Computed values

## amorphous InGaZnO4, In atom (bonded to 5 O and 1 H; to 5 O without the defect; 2.17 Å from the defect) at an O vacancy holding two H (charge 0; as two H on metals; the missing O was bonded to 1 In, 1 Ga and 1 Zn; nearest metals Ga at 1.9 Å, Zn at 2.3 Å, In at 2.5 Å, Ga at 2.8 Å and Ga at 3.1 Å)
DFT-r2SCAN results
remark: such values missed their lab check, which had only other elements; a learned potential made the glass; includes a lasting rearrangement of the glass
quadrupole coupling constant C_Q of ¹¹⁵In: 202 MHz
quadrupolar asymmetry: 0.30